DFT results

At the r²SCAN+rVV10 level, the reaction SiH4(g) + Cl* → H* + SiH3Cl(g) (exchange with a surface group; the two bonds swap partners) at a surface Ge atom on chlorine-terminated Ge(110) surface (in-plane supercell area 1.36 nm²) (remark: includes the strain of a crowded layer) shows a formed H-Ge bond length in the final state (FS) of 1.52 Å. At the r²SCAN+rVV10 level, the reaction C2H5* → H* + C2H4(g) (β-hydride elimination; the group's β H atom goes to the Ge atom that bore the alkyl) at the two atoms of one dimer (Ge-C2H5 and Ge-H) on otherwise H-covered Si(001)-2×1, with its top layer of Ge (2.36 nm² cell) shows a formed H-Ge bond length in the final state (FS) of 1.54 Å.